Simulation summary

NbWRuCo5 [Pmm2], neutral W vacancy, 32-atom cell, from the pure elements
functional: r²SCAN
formation energy: 3.57 eV

monoclinic GeSi₂C₃ [Cm], neutral vacancy on the C sublattice (V_C) (site 3 of 3), pure-element reservoirs, 54-atom supercell
functional: HSE06
formation energy: 2.78 eV

orthorhombic AsS [P2₁2₁2₁], neutral native As interstitial (Asᵢ), As-rich limit, 32-atom supercell
functional: rVV10
formation energy: 0.89 eV

Mg3Zn3S2Te4 [Cm], neutral Te-on-Zn antisite (site 2 of 3), 36-atom cell, from the pure elements
functional: HSE06
formation energy: 3.04 eV

tetragonal PdCuZnAl [P4mm], neutral vacancy on the Cu sublattice (V_Cu), pure-element reservoirs, 32-atom supercell
functional: PET-OMAD-S (machine-learned potential)
formation energy: 0.56 eV

tetragonal SrIn₆Ga₂ [P4/mmm], neutral C interstitial (Cᵢ), pure-element reservoirs, 36-atom supercell
functional: r²SCAN
remark: doubtful
formation energy: 2.53 eV

hexagonal Zr₃Ti₃Ge₂P [P6̄2m], neutral vacancy on the Ge sublattice (V_Ge), pure-element reservoirs, 27-atom supercell
functional: MACE-MPA-0 (machine-learned potential)
formation energy: 3.88 eV

Rb2OsF2Cl4 [C2/m], neutral Rb vacancy, 36-atom cell, from the pure elements
functional: r²SCAN
formation energy: 4.10 eV